DFT results

## Si6C5Ge (space group Pm), P substituting for C (site 5 of 5), 20% P
DFT (LDA) results
D(E) averaged from about 0.4 eV below to about 0.4 eV above E$_F$: 0.139 states/eV per atom

## Ag6SnSb (space group P4/mmm), neutral Sb vacancy, 32-atom cell
revTPSS results
D(E) averaged from about 0.4 eV below to about 0.4 eV above E$_F$: 0.302 states/eV per atom

## CaRhSi (space group P4/nmm)
MACE-MPA-0 (machine-learned potential) results
remark: without LO-TO splitting
top zone-centre optical mode: 300 cm⁻¹

## ordered ScIn$_{0.8}$Ga$_{0.2}$ (space group P4/mmm)
hybrid DFT (HSE06) results
remark: doubtful: it includes the strain energy of another functional's geometry
formation energy: -0.53 eV per atom

## CdO (space group I4/m), neutral O vacancy, 24-atom cell, Cd-rich
DFT-PBEsol results
formation energy: 0.53 eV

## ordered In$_{0.25}$Ga$_{0.75}$P$_{0.25}$Sb$_{0.75}$ (space group P1), germanium atom occupying an antimony lattice site (GeSb) (next to 3 Ga and 1 In), 1 in 12
PET-MAD-S 1.6 (machine-learned potential) results
energy of substitution: 0.41 eV

## In3Al2As4Sb (space group Imm2)
hybrid DFT (HSE06) results
formation energy: -0.39 eV per atom

## ZrTiSi(100) (space group P4/nmm), 9.4 Å film
PET-OMAD-S (machine-learned potential) results
specific surface energy: 2.20 J/m^2